Calculated properties

Calculations on an ordered monolayer of the carboxylic acid C13H26O2 (R-COOH → RCOO* + ½ H2, R = dodecyl) on clean Ni(111) (grafting density 3.85 molecules/nm², 1 per simulation cell) with r2SCAN+rVV10 on rev-vdW-DF2 geometries (remark: not checked against measurements) yield an energy of reaction per attached molecule starting from the unfunctionalised substrate and the gas (negative if downhill) of -2.14 eV and a Φ_bare of 5.00 eV. Calculations on Ti5Si3 [P63/mcm] (Mn5Si3-type structure, in shear on (01-10) along [0001], other stresses relaxed) with r²SCAN yield an energy increase ΔE relative to the unsheared crystal at 1.4% shear strain of 1.0 meV/atom, an energy increase ΔE relative to the unsheared crystal at 3.5% shear strain of 6.0 meV/atom, an energy increase ΔE relative to the unsheared crystal at 7% shear strain of 23.6 meV/atom, an energy increase ΔE relative to the unsheared crystal at 10.5% shear strain of 52.4 meV/atom, an energy increase ΔE relative to the unsheared crystal at 14% shear strain of 91.3 meV/atom and an energy increase ΔE relative to the unsheared crystal at 17.5% shear strain of 139.5 meV/atom. Calculations on a neutral Ca atom on Ga's site in H-covered GaN(000-1) (H on three top atoms in four, 1.05 nm² cell) with HSE06-D3(BJ)//r2SCAN+rVV10 (remark: r2SCAN+rVV10 missed its lab check; may include the trapping of the dopant's carrier; the polar slab has an unscreened field) yield an E_seg(6→2), negative = favourable of -1.24 eV. With r²SCAN, we obtain for an O atom (bonded to 3 In at 2.09 to 2.26 Å) in amorphous In-Ga-Zn-O (In:Ga:Zn = 2:3:1) (undefected host, quenched structure no. 5) (remark: such values missed their lab check; a learned potential made the glass) a ¹⁷O quadrupole coupling C_Q (eQV_zz/h) of -2.82 MHz and a ηQ of 0.17. With DD-PBE0 on HSE06 geometries, we obtain for V_Ge–Ga_Ge in germanium (at the measured lattice, charge -2, spin 1/2, about Cs symmetry, nucleus: Ge with 4 Ge at 2.45 to 2.51 Å, 4.47 Å from the atom with the most spin, mean of 2 alike) (remark: probably depends on the cell's size; sensitive to the k-mesh) a N↑ − N↓ in the atom's Voronoi cell of 0.012 electrons. Calculations on a Hf atom (in a molecule with no bond to the surface; bonded to O and 11 C) of intact adsorbed Hf(MeCp)2Me(OMe) on α-cristobalite SiO2(101) with 2.4 OSiMe3 and 2.4 OH per nm² (coverage 0.61 per nm²) with HSE06 ΔSCF on r2SCAN+rVV10 geometries (remark: not checked against measurements; one of several forms of this termination; less sure for a transition metal in a compound) yield a core-level Hf 4f7/2 binding-energy shift (relative to Hf bonded to O and 11 C in gaseous Hf(MeCp)2Me(OMe)) of -0.71 eV. Calculations on SiBr3N(CH3)2(ads) → SiBr2N(CH3)2(ads) + Br(ads) on HfSi(210) (Si termination, b < c < a setting) with RPBE//rev-vdW-DF2 (remark: the saddle is mainly another motion than the bond's breaking; the reactant is unbound in this method, so this means little) yield an activation energy from the adsorbed reactant of 0.38 eV. With HSE, we obtain for N on O's site next to a vacancy of Y in cubic Y2O3 [Ia-3] (charge +1, spin 1/2, on the Y site with 6 O at a mean 2.28 Å, about C1 symmetry, nucleus: Y with 6 O at 2.22 to 2.43 Å, 3.62 Å from the atom with the most spin) (remark: the isotropic part lacks core polarization) an yttrium-89 principal hyperfine coupling closest to zero of 1.11 MHz, a ⁸⁹Y HFC principal value (middle in magnitude) of 1.31 MHz and a largest-magnitude principal component of A(⁸⁹Y) of 1.36 MHz. With RPBE on rescaled r2SCAN geometries, we obtain for a free-standing 0.64 nm thick (110) film of HfN [Fm-3m] (4 atomic layers) (remark: this method missed its lab check on elements' work functions) a work function of 3.60 eV. Calculations on polar orthorhombic (Pca21) Hf0.25Zr0.75O2 with Mg on 3.12% of the cation sites and compensating vacancies on 1.56% of the O sites (stress-free, one quasi-random Zr24Hf7MgO63 cell) with r2SCAN+rVV10 yield an εr^S (static, mean) of 24.0, a static dielectric constant along the long a axis at fixed strain of 20.5, a static dielectric constant along b at fixed strain of 25.3 and an εcc(0) at fixed strain, c being the polar axis of 26.2. With r²SCAN, we obtain for an In atom (bonded to 5 O; to 6 O without the defect; 2.52 Å from the defect) at an O vacancy (charge 0; the missing O was bonded to 3 In; nearest metals In at 1.7 Å, In at 2.1 Å, In at 2.5 Å, In at 3.1 Å and In at 3.1 Å) in amorphous In-Ga-Zn-O (In:Ga:Zn = 4:1:1) (remark: not checked against measurements; a learned potential made the glass; it may ionize in a larger cell; with the core hole its sign may differ) an initial-state In 1s core-level shift (CLS) from the mean In binding energy in the defect-free film of -0.12 eV and an In 1s binding energy shift in the initial-state approximation, relative to the same atom without the defect of 0.47 eV. Calculations on an O atom (bonded to 2 In and 2 Ga; 2.75 Å from the defect) at an O vacancy holding two H (charge +2; as one H on metal and a hydroxyl; the missing O was bonded to 2 In and 1 Ga; nearest metals Ga at 1.8 Å, In at 2.3 Å, In at 2.9 Å, In at 3.7 Å and Ga at 3.7 Å) in a-In-Ga-O (cation ratio In:Ga = 1:1) with r²SCAN (remark: not checked against measurements; a learned potential made the glass; without the cell's charged background, about 0.2 eV higher per unit of positive charge; with the core hole its sign may differ) yield an initial-state O 1s core-level shift (CLS) from the mean O binding energy in the defect-free film of 0.15 eV and an O 1s binding energy shift in the initial-state approximation, relative to the same atom without the defect of 0.24 eV.